According to rVV10, a neutral missing Te atom (site 1 of 2) in Mg4STe3 (Pmm2, orthorhombic) (pure-element reservoirs, 32-atom supercell) has a ΔEf of 3.40 eV.
At the r2SCAN+D4 level, a neutral missing Te atom (next to 3 Cd and 1 Hg) in Cd3HgSe2Te2 (Pm, monoclinic) (pure-element reservoirs, 32-atom supercell) (remark: doubtful: it includes the strain energy of another functional's geometry) shows a ΔEf of 1.81 eV.
According to DFT-HSE06, neutral antisite Hf on the Pd sublattice (site 4 of 4) in Hf2Pd9Sn (P4/mmm, tetragonal) (pure-element reservoirs, 24-atom supercell) (remark: doubtful: it includes the strain energy of another functional's geometry) has a ΔEf of 1.36 eV.
At the DFT-r2SCAN level, a neutral Hf vacancy (next to 3 C) in Hf8Al2C3N3 (P-3m1) (48-atom cell, from the pure elements) shows a ΔEf of 5.54 eV.
According to optPBE-vdW, a neutral H interstitial in Hf4BN2 (Cmcm) (42-atom cell, from the pure elements) (remark: doubtful: it includes the strain energy of another functional's geometry) has a ΔEf of -0.61 eV.
According to DFT-r2SCAN, a neutral Lu vacancy in Cs2LuAgCl6 (Fm-3m) (40-atom cell, from the pure elements) has a ΔEf of 10.30 eV.
At the DFT-HSE06 level, a neutral missing B atom (site 3 of 3) in Ga3Al2B3P8 (P222, orthorhombic) (pure-element reservoirs, 32-atom supercell) (remark: doubtful: it includes the strain energy of another functional's geometry) shows a ΔEf of 3.86 eV.
At the optB88-vdW level, a neutral Cu vacancy in IrCu2Al9 (P4/mmm) (48-atom cell, from the pure elements) (remark: doubtful: it includes the strain energy of another functional's geometry) shows a ΔEf of 0.39 eV.
According to r2SCAN+rVV10, neutral antisite Sn on the Pt sublattice in NbSnPt2S8 (C2/m, monoclinic) (pure-element reservoirs, 24-atom supercell) (remark: doubtful: the cells may differ in a second way, such as a distortion that only some of them made, so their differences needn't come from the stated change) has a ΔEf of -0.36 eV.
According to r2SCAN+rVV10, a neutral missing O atom in Sc3GaO (P63/mmc, hexagonal) (pure-element reservoirs, 30-atom supercell) has a ΔEf of 6.65 eV.
According to N12, a neutral missing As atom (site 3 of 3) in InAl6P4As3 (R3m, rhombohedral) (pure-element reservoirs, 42-atom supercell) (remark: doubtful: it includes the strain energy of another functional's geometry) has a ΔEf of 4.26 eV.
According to SevenNet-0 (machine-learned potential), a neutral missing F atom (next to 2 Ca, 8 F, 1 Na and 1 Y) in NaCaYF6 (P3, trigonal) (pure-element reservoirs, 27-atom supercell) has a ΔEf of 6.17 eV.